DFT results

DFT-HSE06 run on CoSi [Pnma], (100)-oriented surface, film thickness 5.3 Å finished: electronic DOS in a window of about ±0.2 eV centered on the Fermi energy = 0.222 states/eV per atom, spin polarization near the Fermi level = 35.12 %, maximum spin magnetic moment on a single atom = 1.549 μ_B
DFT-HSE06 run on Ba2In3Bi2 [C2/m], (100) surface, 11.5 Å film finished: electronic DOS in a window of about ±0.2 eV centered on the Fermi energy = 0.430 states/eV per atom
r²SCAN+D3(BJ) run on Sc5Ag4Al [P4/mmm], (110) surface, 4.8 Å film finished: electronic DOS in a window of about ±0.2 eV centered on the Fermi energy = 1.134 states/eV per atom
DFT-r2SCAN run on ScPtPdZn [I-4m2], (100)-oriented surface, film thickness 8.2 Å finished: electronic DOS in a window of about ±0.2 eV centered on the Fermi energy = 0.526 states/eV per atom
r²SCAN+SOC run on IrSn2 [Fm-3m], (311)-oriented surface, film thickness 9.6 Å finished: electronic DOS in a window of about ±0.2 eV centered on the Fermi energy = 0.559 states/eV per atom
DFT-r2SCAN run on SrCu4Ga4 [I4/m], (100)-oriented surface, film thickness 8.3 Å (remark: doubtful) finished: electronic DOS in a window of about ±0.2 eV centered on the Fermi energy = 0.245 states/eV per atom
AM05 run on AuAg4Zn4 [I4/mmm] finished: electronic DOS in a window of about ±0.2 eV centered on the Fermi energy = 0.271 states/eV per atom
DFT-r2SCAN run on ScAg8Zn2 [C2/m], (110)-oriented surface, film thickness 7.9 Å finished: electronic DOS in a window of about ±0.2 eV centered on the Fermi energy = 0.443 states/eV per atom